First-principles data

formula; space group; case; functional; remark; ground-state Bader charge of In [e]; defect-induced change in the Bader charge on indium [e]
InGaZnO4; P2/m; Li on Zn's site next to a vacancy of O, Ga and Zn ordered in rows, charge -1, on the O site with 1 Zn at 1.98 Å and 3 In at 2.15 to 2.17 Å, atom: In with 5 O at 2.22 to 2.27 Å, 2.0 Å from the defect; r²SCAN; the vacancy's electrons may be shared out unevenly; 1.47; -0.47
cubic In2O3; -; Li_In, charge -2, on the In site with 6 O at 2.13 to 2.23 Å, atom: In with 6 O at 2.12 to 2.23 Å, 3.4 Å from the defect; r²SCAN; -; 1.93; -0.01